MgAg2SiS4 in I-42m
functional: HSE06 hybrid DFT
electron band mass: 0.25 m0

YMoN3 in Pmc21
functional: DFT (PBEsol)
electron band mass: 0.75 m0

monoclinic Tl2InN3O6 in C2, no. 5
functional: r2SCAN meta-GGA
electron band mass: 1.07 m0

CuP2BiSe6 in R-3, sheet, 2 layers
functional: r2SCAN+D3(BJ)
electron band mass: 0.17 m0

trigonal CsMnInCl6 in P312, no. 149
functional: DFT (PBEsol)
electron band mass: 1.05 m0

tetragonal Mg2HgZnSe4 in I-42m, no. 121
functional: WC
electron band mass: 0.11 m0

Cs2CdGeSO3 in P1
functional: r2SCAN meta-GGA
electron band mass: 0.37 m0

cubic NaCdAs in F-43m, no. 216
functional: HISS
electron band mass: 0.04 m0